DFT results

crystal & case & functional & remark & ²⁹Si isotropic hyperfine coupling constant [MHz] & ²⁹Si anisotropic HFCC A_aniso (A∥ = A_iso + 2A_aniso) [MHz] \\
\hline
Si & (Zn(Si) + Zn(Si)) complex, charge -1, spin 1/2, about C2h symmetry, nucleus: Si with 4 Si at 2.36 Å, 3.84 Å from the atom with the most spin, mean of 4 alike & PBEsol on HSE06 geometries & probably depends on the cell's size; the isotropic part lacks core polarization & -3.56 & -1.58 \\